First-principles data

r2SCAN+U gives CsMo3O8 in P-3m1 a Cs 5p PDOS per atom integrated over occupied states of 6.0, a barycentre of the filled part of the Cs 5p band referenced to the valence band edge Ev of -7.32 eV, a Mo 4d PDOS per atom integrated over occupied states of 3.6, a barycentre of the filled part of the Mo 4d band referenced to the valence band edge Ev of -4.55 eV, an O 2p PDOS per atom integrated over occupied states of 4.8 and a barycentre of the filled part of the O 2p band referenced to the valence band edge Ev of -3.73 eV. r2SCAN+U predicts that FeW3(PO4)6 in P1 has a Fe 3d PDOS per atom integrated over occupied states of 5.5, a barycentre of the filled part of the Fe 3d band referenced to the valence band edge Ev of -7.02 eV, a W 5d PDOS per atom integrated over occupied states of 3.2, a barycentre of the filled part of the W 5d band referenced to the valence band edge Ev of -5.72 eV, a P 3p PDOS per atom integrated over occupied states of 1.0 and a barycentre of the filled part of the P 3p band referenced to the valence band edge Ev of -6.95 eV. r²SCAN gives BiPd2F11 in I4/mcm a Bi 6s PDOS per atom integrated over occupied states of 1.8, a barycentre of the filled part of the Bi 6s band referenced to the valence band edge Ev of -7.83 eV, a Bi 6p PDOS per atom integrated over occupied states of 0.8, a barycentre of the filled part of the Bi 6p band referenced to the valence band edge Ev of -4.94 eV, a Pd 4d PDOS per atom integrated over occupied states of 7.5 and a barycentre of the filled part of the Pd 4d band referenced to the valence band edge Ev of -3.53 eV. r2SCAN+rVV10 predicts that Rb2InP2S7 in C2/m has a Rb 4p PDOS per atom integrated over occupied states of 6.0, a barycentre of the filled part of the Rb 4p band referenced to the valence band edge Ev of -9.99 eV, an In 5s PDOS per atom integrated over occupied states of 0.9, a barycentre of the filled part of the In 5s band referenced to the valence band edge Ev of -6.12 eV, an In 5p PDOS per atom integrated over occupied states of 1.6 and a P 3p PDOS per atom integrated over occupied states of 2.9.